DFT results

PW91 predicts that the C3Hf2Ti (001) surface (Immm) (19.1 Å thick film) has a DOS within ~0.2 eV of EF of 0.247 states/eV per atom.
DFT (PBEsol) gives the MoN2W (11-20) surface (P3m1) (4.4 Å thick film) a DOS within ~0.2 eV of EF of 0.485 states/eV per atom.
DFT (PBE) gives the (001) surface of rock-salt ZrN (Fm-3m) (6.8 Å film) a DOS within ~0.2 eV of EF of 0.319 states/eV per atom.
r2SCAN meta-GGA predicts that a thin (001)-oriented layer of FeSb2 (thickness t ≈ 8 Å) has a DOS within ~0.2 eV of EF of 0.465 states/eV per atom, a spin polarisation of the electronic states near the Fermi level of -25.54 % and a largest atomic spin magnetic moment of 2.783 μ_B.
DFT (PBEsol) predicts that the As2Cu2Sr (100) surface (I4/mmm) (4.1 Å thick film) has a DOS within ~0.2 eV of EF of 0.459 states/eV per atom.
DFT (PBEsol) predicts that the FeB-type HfSi (100) surface (10.2 Å thick film) (remark: doubtful: the k-mesh, or the interpolation on it, may be too coarse) has a DOS within ~0.2 eV of EF of 0.496 states/eV per atom.
AM05 gives the BiLi (110) surface (P4/mmm) (18.8 Å thick film) a DOS within ~0.2 eV of EF of 0.443 states/eV per atom.
DFT (PBE) gives the Co4Ru3 (100) surface (C2/m) (12.4 Å thick film) a DOS within ~0.2 eV of EF of 1.632 states/eV per atom.